Computed values

We ran DFT-r2SCAN on GdRu₅Si₃ [P4/nmm] and found that its density is 9.05 g/cm³, its energy above competing phases is 104 meV/atom, its cohesive energy is 6.07 eV/atom and its states at Fermi level is 0.42 per eV per atom.